* InZr3S6 [R-3]: r²SCAN+rVV10 bulk modulus K 30 GPa